CH2OH adsorbed on Mo(321) precovered with 2.4 (Cp) per nm², 1.67 nm² cell; rev-vdW-DF2 (remark: this method missed its lab check on clean surfaces; the layer has a lower arrangement that the search missed; the clean surface's cell may differ in width); ΔΔE_ads vs. clean surface (positive = weaker binding) 0.60 eV